[HSE06] MoV11 in Immm (remark: doubtful: it relaxed to a cell whose proportions differ from the given one's by over 8%): formation enthalpy = -0.04 eV atom⁻¹
[r2SCAN+rVV10] Bi2Se2S in R3m: mean atomic volume = 28.1 Å3/atom
[r2SCAN+SOC] In2Co in Fddd, under 7.5 GPa: DOS within ~0.4 eV of EF = 0.818 states/eV per atom
[WC] Zn2SnCd2Te5 in Cm, ordering with Cm symmetry, 53% of pairs unlike (remark: doubtful: it includes the strain energy of another functional's geometry): energy difference ΔE with respect to the Imm2 ordered configuration = -3.867 meV per atom
[r2SCAN+rVV10] Sn4S2OSe3Te2 in Pm, ε_biax = +1.6% in the (001) plane: DOS within ~0.4 eV of EF = 0.190 states/eV per atom, strain energy = 4.246 meV per atom, average in-plane normal stress (+ tensile, − compressive) = 1.746 GPa
[mBJ] SnSiO4 in P312, (0001) biaxial strain, ε∥ = +3%, ε⊥ = 0: electron effective mass m* = 0.93 mₑ
[PBEsol] MoZr3C4 in I4/mmm: bulk modulus K = 263 GPa
[r²SCAN] NiNbGe in Pnma, ε_biax = +1% in the (001) plane: mean atomic volume = 14.3 Å3/atom